At the r²SCAN+D4 level, LiBrO$_{4}$·3H$_{2}$O [P6$_{3}$mc] shows a calculated electronic band gap of 4.17 eV.
According to DFT-HSE06, TaNaCs$_{2}$S$_{4}$ [P2$_{1}$/m] has a calculated electronic band gap of 3.80 eV.
According to DFT-HSE06, Na$_{4}$SiO$_{4}$ [Fddd] has a calculated electronic band gap of 4.66 eV.
At the DFT-HSE06 level, CsCuF4 [I4/mcm] shows a calculated electronic band gap of 4.11 eV.
According to DFT-r2SCAN, Lu$_{2}$BaSe$_{4}$ [Cmcm] has a calculated electronic band gap of 1.35 eV.
According to DFT-r2SCAN, HfMgO$_{3}$ [R3c] has a calculated electronic band gap of 5.91 eV.
At the DFT-HSE06 level, RaLiSeF [P4/nmm] shows a calculated electronic band gap of 4.21 eV.
At the DFT-r2SCAN level, NaLaHg2F8 [I422] shows a calculated electronic band gap of 3.09 eV.
At the DFT-HSE06 level, ordered Cs$_{0.5}$Na$_{0.5}$I$_{0.5}$Br$_{0.5}$ [P4/nmm] shows a calculated electronic band gap of 4.77 eV.
At the DFT-r2SCAN level, BeCu$_{3}$PtGd [R3m] shows a calculated electronic band gap of 0.00 eV.
According to r²SCAN+U, WScGdO$_{6}$ [P321] has a calculated electronic band gap of 3.65 eV.
At the DFT-HSE06 level, MnF [R-3m] shows a calculated electronic band gap of 1.77 eV.